DFT results

| Compound | Symmetry | Case | Theory | Remark | Calculated smallest direct gap [eV] |
|---|---|---|---|---|---|
| LaH2I | R-3m | sheet, 1 layer | LDA | - | 2.425 |
| InSn2Sb (110) | I-42d, no. 122 | 4.6 Å film | GGA-PBEsol | doubtful: the gap is so narrow that the bands may be crossed or inverted | 0.099 |
| Mg2PbS3 | - | (11-20)-oriented slab, about 8 Å thick (on the ordered crystal's own axes), with Sn for the outermost Pb | optB86b-vdW | - | 1.585 |
| Y2ScN3 (11-20) | P-3m1, no. 164 | 10.0 Å film | LDA | - | 0.737 |
| ordered Hg0.8Zn0.2Se0.4Te0.6 (11-20) | R3m, no. 160 | 4.4 Å film | HSE | - | 2.098 |
| ordered Mg0.4Zn0.6Se0.8Te0.2 | R3m, no. 160 | - | r2SCAN+SOC | - | 0.848 |
| MgHgBeS3 | P3m1 | (11-20) surface, 5.8 Å film | HSE06@PBE | - | 3.095 |
| BeZnSn2As4 | I-42m, no. 121 | - | HSE | - | 0.953 |